compound	case	method	remark	Ta-for-Ti substitution energy vs. solid tantalum and titanium [eV]	energy of segregation from the corresponding site 4.5 Å deep to this site (negative if favorable) [eV]
Ta_Ti defect at a depth of 4.2 Å in Si-terminated C49-TiSi$_2$(021)	axes a < c < b	rev-vdW-DF2	this method missed its lab check on pure metals; the real surface would probably be partly covered by its own adatoms	0.54	-0.07